Formula; Functional; Remark; Electronic dielectric constant; Static dielectric constant
amorphous Sn31In30Ga22W17 oxide; r²SCAN+rVV10; a learned potential made the glass; 4.07; 14.5
amorphous Hf40Zr35Al25 oxide; r²SCAN+rVV10; a learned potential made the glass; 4.15; 18.0
amorphous Ge32As12Se28Te28; r²SCAN+rVV10; a learned potential made the glass; 11.5; 18.9
a-As40Ge18Se42; r²SCAN+rVV10; a learned potential made the glass; 9.12; 12.2
amorphous 85.2Al2O3–14.8SiO2 (mol%); r²SCAN+rVV10; a learned potential made the glass; 2.82; 8.67
amorphous 55Ta2O5–15.3Nb2O5–9.9Bi2O3–19.8GeO2 (mol%); r²SCAN+rVV10; a learned potential made the glass; 4.31; 22.3
non-crystalline HfSiON (32.3 at.% Hf, 2.8 at.% Si, 54.5 at.% O and 10.4 at.% N); r²SCAN+rVV10; a learned potential made the glass; 4.72; 22.1
amorphous As28Ge17Se55; r²SCAN+rVV10; a learned potential made the glass; 7.74; 11.5
amorphous 39.1La2O3–43.8HfO2–17.2Nb2O5 (mol%); r²SCAN+rVV10; a learned potential made the glass; 4.28; 25.2
amorphous 66.7SiO2–26.7B2O3–6.7P2O5 (mol%); r²SCAN+rVV10; a learned potential made the glass; 2.16; 3.72
a-Ge22As14Se53Te11; r²SCAN+rVV10; a learned potential made the glass; 7.68; 11.6
amorphous Al80Si20 oxide; r²SCAN+rVV10; a learned potential made the glass; 2.71; 7.71
amorphous 57SnO2–43ZnO (mol%); r²SCAN+rVV10; a learned potential made the glass; 4.32; 16.8
amorphous 45.5ZnO–13.6B2O3–20.5GeO2–20.5SiO2 (mol%); r²SCAN+rVV10; a learned potential made the glass; 2.90; 7.85
amorphous 67Al2O3–33La2O3 (mol%); r²SCAN+rVV10; a learned potential made the glass; 3.33; 14.5
amorphous La58Hf42 oxynitride with 30% N; r²SCAN+rVV10; a learned potential made the glass; 5.10; 27.4
a-Si73H27 (mass density 2.090 g cm⁻³); r²SCAN+rVV10; a learned potential made the glass; 12.6; 14.0
amorphous 88.3SiO2–6.1B2O3–5.6Li2O (mol%); r²SCAN+rVV10; a learned potential made the glass; 2.15; 4.10
amorphous Al51Si37P12 oxide; r²SCAN+rVV10; a learned potential made the glass; 2.41; 5.53
amorphous Si56Mg39Ti5 oxide; r²SCAN+rVV10; a learned potential made the glass; 2.62; 6.97
amorphous 57.1ZnO–16.1In2O3–18.6HfO2–8.1Ga2O3 (mol%); r²SCAN+rVV10; a learned potential made the glass; 4.24; 15.5
amorphous 41.8Ta2O5–58.2HfO2 (mol%); r²SCAN+rVV10; a learned potential made the glass; 4.25; 18.8
a-Ge20Sb20Si14Te46; r²SCAN+rVV10; a learned potential made the glass; 16.0; 25.8
amorphous Zr60La40 oxide; r²SCAN+rVV10; a learned potential made the glass; 4.44; 25.3